Calculated properties

At the r²SCAN level, ScZr3Sn2 (space group P-4m2) shows a n(Sn 5p) per atom summed over filled states of 3.2 and a centroid of the occupied Sn 5p PDOS (EF = 0) of -2.55 eV.